[r²SCAN] Ni2Pt8Ga (C2/m): Ni magnetic moment = 1.05 Bohr magnetons
[r²SCAN] Co1 Pt2 V1 (P4/mmm, No. 123): V magnetic moment = 1.85 Bohr magnetons, Co magnetic moment = -1.81 Bohr magnetons, Pt magnetic moment = -0.15 Bohr magnetons
[r²SCAN+rVV10] Bi2 C1 La2 Y2 (I4/mmm, No. 139): La magnetic moment = 0.10 Bohr magnetons, Y magnetic moment = 0.06 Bohr magnetons, C magnetic moment = -0.03 Bohr magnetons
[r²SCAN] Co1 Np2 Rb1 S4 (Cmcm, No. 63): Co magnetic moment = -1.83 Bohr magnetons, Np magnetic moment = 3.61 Bohr magnetons
[r²SCAN] Cr4 Mg1 Mn1 Se8 (F4̄3m, No. 216): Mn magnetic moment = 4.24 Bohr magnetons, Cr magnetic moment = 3.00 Bohr magnetons
[r²SCAN] NiRh3Ir3 (P63/m): Ni magnetic moment = 0.72 Bohr magnetons, Rh magnetic moment = 0.23 Bohr magnetons, Ir magnetic moment = 0.25 Bohr magnetons
[r²SCAN] Fe3 Ru1 Sc2 (R3̄m, No. 166): Sc magnetic moment = -0.60 Bohr magnetons, Fe magnetic moment = 2.65 Bohr magnetons, Ru magnetic moment = 0.69 Bohr magnetons
[r²SCAN] H6 Mn1 Pu2 (Fm3̄m, No. 225): Mn magnetic moment = -0.28 Bohr magnetons
[r²SCAN+U] F8 Na2 Sr1 U1 (I4̄m2, No. 119): U magnetic moment = 1.70 Bohr magnetons
[r²SCAN] Lu1 O4 S5 U4 (I4/mmm, No. 139): O magnetic moment = -0.03 Bohr magnetons
[r²SCAN+rVV10] Cu1 In2 Mn1 Se4 (I4̄2m, No. 121): Mn magnetic moment = 4.17 Bohr magnetons
[r²SCAN+rVV10] K2 Pa1 S6 U2 (C2/m, No. 12): Pa magnetic moment = 1.01 Bohr magnetons, U magnetic moment = 2.47 Bohr magnetons
[r²SCAN] As1 Mn1 Pd4 Pt1 (P4/mmm, No. 123): Mn magnetic moment = 4.24 Bohr magnetons, Pd magnetic moment = 0.06 Bohr magnetons, Pt magnetic moment = 0.14 Bohr magnetons
[r²SCAN+rVV10] Se4 U1 Zr1 (C2/m, No. 12): U magnetic moment = 1.97 Bohr magnetons, Zr magnetic moment = 0.04 Bohr magnetons
[r²SCAN+rVV10] Cl4 Hg1 U1 (C2/c, No. 15): U magnetic moment = 1.87 Bohr magnetons
[r²SCAN] Mn1 Ni2 Pt8 (C2/m, No. 12): Mn magnetic moment = 4.04 Bohr magnetons, Ni magnetic moment = 1.08 Bohr magnetons